First-principles data

Ti2AsSe2 (R-3m)
functional: r2SCAN+rVV10
ε_1 at 633 nm: 6.0
absorptive part ε_2 of the complex permittivity for 633 nm light: 9.3

NiScGe (Pnma)
functional: r²SCAN
ε_1 at 633 nm: 4.4
absorptive part ε_2 of the complex permittivity for 633 nm light: 17

AlAg2Li (Fm-3m)
functional: r²SCAN
ε_1 at 633 nm: -13
absorptive part ε_2 of the complex permittivity for 633 nm light: 2.1

Nb5Rh4Cu (P4/mmm)
functional: r²SCAN
ε_1 at 633 nm: -1.0
absorptive part ε_2 of the complex permittivity for 633 nm light: 31

InRh8La3 (R3m)
functional: r²SCAN
ε_1 at 633 nm: -8.2
absorptive part ε_2 of the complex permittivity for 633 nm light: 27

InZnY (P-6m2)
functional: r²SCAN
ε_1 at 633 nm: 0.14
absorptive part ε_2 of the complex permittivity for 633 nm light: 12

Ga3Pt12Nb (P4/mmm)
functional: r²SCAN
ε_1 at 633 nm: 12
absorptive part ε_2 of the complex permittivity for 633 nm light: 37

GaMg2Ca (Cmcm)
functional: r²SCAN
ε_1 at 633 nm: -13
absorptive part ε_2 of the complex permittivity for 633 nm light: 28

GaCuPtMn (F-43m)
functional: r²SCAN
ε_1 at 633 nm: -3.3
absorptive part ε_2 of the complex permittivity for 633 nm light: 10

Pt2AgSi4 (R-3m)
functional: r²SCAN
ε_1 at 633 nm: -3.9
absorptive part ε_2 of the complex permittivity for 633 nm light: 14

In2Tl3Br6 (C2/m)
functional: r2SCAN+rVV10
ε_1 at 633 nm: 6.8
absorptive part ε_2 of the complex permittivity for 633 nm light: 2.0

Ni5Co4 (I4/mmm)
functional: r²SCAN
ε_1 at 633 nm: -12
absorptive part ε_2 of the complex permittivity for 633 nm light: 22

Ca6Rh2Pt (Immm)
functional: r²SCAN
ε_1 at 633 nm: -2.1
absorptive part ε_2 of the complex permittivity for 633 nm light: 13

V3NbC2P2 (P3m1)
functional: r²SCAN
ε_1 at 633 nm: 1.4
absorptive part ε_2 of the complex permittivity for 633 nm light: 19

Nd2AuP3 (Pnma)
functional: r²SCAN
ε_1 at 633 nm: 12
absorptive part ε_2 of the complex permittivity for 633 nm light: 15

Ta4CrMn (P4/mmm)
functional: r²SCAN
ε_1 at 633 nm: 7.6
absorptive part ε_2 of the complex permittivity for 633 nm light: 32